DFT results

vapor-phase ligand metathesis of PtCl₂(CO)₂ with AlI₃ giving PtClI(CO)₂ and AlClI₂
functional: ωB97X-D3(BJ)
distance between the newly bonded Pt and I atoms in the first product: 2.57 Å
MBO(Pt–I) for the new bond in the first product: 0.82
Pt Hirshfeld charge (first product): 0.28 e

gas-phase protolysis Pt(MeCp)(CH3)3 + HI → Pt(CH3)3I + MeCpH, MeCpH: 1-methylcyclopentadiene
functional: ωB97X-D3(BJ)
distance between the newly bonded Pt and I atoms in the first product: 2.60 Å
MBO(Pt–I) for the new bond in the first product: 0.80
Pt Hirshfeld charge (first product): 0.46 e
H–C internuclear separation for the new bond in the second-listed product: 1.11 Å
Mayer bond order between the newly bonded H and C atoms in the second product: 0.92